At the r2SCAN+rVV10 level, a sheet of InTe in P63/mmc (1 layer) shows a cleavage energy E_cl of 0.23 J m⁻².
According to HSE06@PBE, the orthorhombic Al3As2Sb (100) surface in Imm2 (6.2 Å thick layer) has an electron affinity χ of 4.85 eV.
According to PBE+D3, the tetragonal Ag2InGaSe4 (100) surface in I-4 (6.0 Å thick layer) has an ionization potential of 5.39 eV.
According to rev-vdW-DF2, a neutral W-on-Se antisite (site 2 of 3) in NbWSSe3 in P3m1 (24-atom cell) has an electronic density of states near the Fermi level (within about 0.4 eV) of 0.555 states/eV per atom.
At the hybrid DFT (HSE06) level, a vanadium dopant on a tin site in orthorhombic SnGeO4 in Cmmm (1 of 4 replaced) shows a theoretical E_gap (HOMO-LUMO) of 3.087 eV, a total spin moment m_s of the cell of 1 Bohr magnetons and a largest on-site spin moment of 0.993 Bohr magnetons.
According to DFT (PBEsol), the rhombohedral In3Al2AsSb4 (11-20) surface in R3m (8.9 Å thick layer) has an ionization potential of 4.80 eV.
At the DFT (LDA) level, tetragonal InLiO in P4/mmm shows a mean atomic volume of 12.6 Å3/atom.
At the DFT (PBE) level, orthorhombic In3Al2As2Sb3 in Imm2 shows a Debye temperature from elastic constants of 237.5 K.
At the DFT (r2SCAN) level, Pb substituting for Al in wurtzite AlP in P63mc (1 in 18) shows a lattice parameter a of 3.895 Å, a unit-cell edge length c of 6.381 Å, an average distance from the dopant site to its 4 nearest neighbors of 2.660 Å and a change in cell volume per atom of 2.235 %.
According to DFT (PBE), the tetragonal GeSiO4 (100) surface in P-421m (8.7 Å thick layer) has a surface energy per unit area of 0.81 J m⁻².
At the PET-OMat-S (machine-learned potential) level, tetragonal Ru2Fe4CoNi5 in I4mm shows a Debye temperature from elastic constants of 458.9 K.
According to DFT (PBEsol), the tetragonal KCdSb (100) surface in P4/nmm (14.4 Å thick layer) has an ionization potential of 3.25 eV.
According to DFT (r2SCAN), monoclinic HfTi5N6 in C2/m has an electronic density of states near the Fermi level (within about 0.4 eV) of 0.384 states/eV per atom.
At the HSE06@PBE level, SrBaPbF6 in P3m1 shows a theoretical energy gap of 6.16 eV.
According to WC, a neutral Zr-on-Hf antisite in HfZrO4 in I41/a (24-atom cell) has a theoretical maximum gap around the Fermi energy of 4.159 eV and a theoretical E_gap (HOMO-LUMO) of 4.159 eV.
According to DFT (PBEsol), the monoclinic Fe2GaN (100) surface in P21 (8.1 Å thick layer) has an electronic density of states near the Fermi level (within about 0.2 eV) of 0.688 states/eV per atom, a spin polarisation of the electronic states near the Fermi level of -32.24 % and a largest on-site spin moment of 2.200 Bohr magnetons.
According to DFT (r2SCAN), monoclinic Na3BSe3 in C2/c has an electron effective mass of 1.49 m0.
At the LAK level, Pb5S2Se2Te in R-3m (remark: doubtful: it includes the strain energy of another functional's geometry) shows a formation enthalpy of -0.64 eV/atom.
According to DFT (LDA), Sn substituting for Bi in Cu2Bi2Al2S3Cl8 in P63/m (1 in 4) (remark: doubtful: it includes the strain energy of another functional's geometry) has a substitutional energy of 0.11 eV.
At the DFT (PBEsol) level, the orthorhombic PtCu3 (110) surface in Pmmm (4.3 Å thick layer) (remark: doubtful) shows an electronic density of states near the Fermi level (within about 0.2 eV) of 0.534 states/eV per atom.
At the LAK level, the fcc Yb (001) surface (21.5 Å thick layer) shows a work function Φ of 2.65 eV. Experimentally, Yb (Fm-3m) has a work function of 2.6 eV (approximate value).
At the hybrid DFT (HSE06) level, the (100) surface of Ga3AsSb2 in Imm2 (8.4 Å film) shows a theoretical energy gap of 1.37 eV.
According to WC, V(In)^{×} (next to 2 As, 1 P and 1 Sb) in monoclinic In3PAsSb in Cm (supercell of 36 atoms) has a theoretical E_gap (HOMO-LUMO) of 0.000 eV.
According to DFT (PBE), the alpha-PbF2 (010) surface in Pnma (5.8 Å thick layer) has a surface energy per unit area of 0.33 J m⁻².